Computed values

Calculations on an O atom (neighbours In at 2.03 Å (which has 5 O), In at 2.07 Å (5 O), In at 2.10 Å (6 O); 2.58 Å from the defect) at an O vacancy holding one H (charge +1; as H on metal; the missing O was bonded to 1 In and 3 Zn; nearest metals Zn at 1.9 Å, Zn at 2.3 Å, In at 2.6 Å, Zn at 2.9 Å and Ga at 3.2 Å) in a-InGaZnO4 cooled at a rate of 270 × 10¹² K/s with LAK on r2SCAN geometries (remark: such values missed their lab check; a learned potential made the glass; includes a lasting rearrangement of the glass) yield a nuclear quadrupole coupling constant C_Q of ¹⁷O of 4.75 MHz and an electric-field-gradient (EFG) asymmetry η of 0.32.